r2SCAN meta-GGA run on hexagonal C2 In1 Th3 in P63/mmc, no. 194, (10-10) face finished: γ_surf = 1.10 J/m^2
r²SCAN+rVV10 run on fresnoite-type Rb2V3O8 (remark: the magnetic order is undecided) finished: total magnetic moment per atom = 0.08 μ_B/atom